crystal, symmetry, case, functional, remark, result, expt.
Ag₃CuTa₁₂O₃₂, "P2, No. 3", no spin, hybrid DFT (HSE06), -, density 9.57 g/cm³, -
ZrTaNi₆, "P-6m2, No. 187", (0001) facet, the study of adsorption in HSE06 (starting from r²SCAN's structures), on one of two sides that nearly tie, adsorption energy E_ads of H at the HSE06 level -0.85 eV; adsorption energy E_ads of S at the HSE06 level -2.484 eV; HSE06 adsorption energy difference ΔE_H* − ΔE_S* 1.63 eV, -
Ti7NbV16O32, I-42m, -, r²SCAN+U, -, volume per atom 11.1 Å3/atom, -
LaYO₂(O₂), "Cm, No. 8", -, hybrid DFT (HSE06), -, "minimum vertical separation between the two lowest conduction bands near the CBM (HSE06, up to 5 eV) 0.89 eV", -
Hf₂AlGe₃, "Amm2, No. 38", -, DFT (r2SCAN), -, G 83 GPa; modulus of elasticity in tension 203 GPa, -
As₂Te₂Se, "R-3m, No. 166", -, hybrid DFT (HSE06), -, computed energy gap 0.83 eV, As2Te2Se (amorphous): optical gap 1.2 eV (absorption gap extrapolated to 0 K)
SrBi₃Fe₃TiO₁₂, "P1, No. 1", -, r²SCAN+U, -, "highest magnetic moment on any atom 3.94 μ_B; volume magnetization μ0M 0.23 T; lowest energy among non-FM spin configurations, referenced to FM -145 meV per magnetic atom", -
Ag₃AsS₄, "I-42m, No. 121", -, hybrid DFT (HSE06), -, "computed smallest direct band-gap energy Eg,dir 1.51 eV; computed band-gap energy (incl. SOC) 1.49 eV", -
Ta₂S, "Pbcm, No. 57", -, DFT (LDA), -, density 13.00 g/cm³; energy relative to competing phases 11 meV per atom; DOS at the Fermi level 0.38 per eV per atom, -
InTaS₂, "P-6m2, No. 187", -, r²SCAN+rVV10, with most of the surface rearranged, elongation of the Wulff polyhedron 1; degree of flatness of the equilibrium particle shape 2.014; percentage area of the main crystallographic form in the equilibrium habit 52 %; surface energy weighted by Wulff facet area fractions 0.78 J/m^2; E_form (5 nm NP) -0.884 eV/atom; ECS sphericity 0.87, -
CeAgSn, "P6₃mc, No. 186", -, DFT (r2SCAN), -, G 40 GPa; modulus of elasticity in tension 101 GPa, -
Be₁₅MoO₁₆, "Cm, No. 8", -, DFT (r2SCAN), -, magnetization M 0.12 μB/atom, -
MgCdO2, R-3m, interstitial Si, DFT (r2SCAN), -, binding energy Eb of one inserted Si atom -3.61 eV; ΔV on adding one Si atom 31.9 Å³; difference in total cell magnetic moment (with minus without one interstitial Si atom) 0.00 μ_B, -
Pd₂Sb, "Cmc2₁, No. 36", (1 1 0) facet, DFT (r2SCAN), -, electron work function 4.55 eV, -
ordered AgCd₀.₅Zn₀.₅, "P4/mmm, No. 123", (0 0 1) facet, r²SCAN+rVV10, -, electron work function 4.01 eV, -
GeSiON2, Cm, -, DFT (r2SCAN), -, magnetization M 0.00 μB/atom, -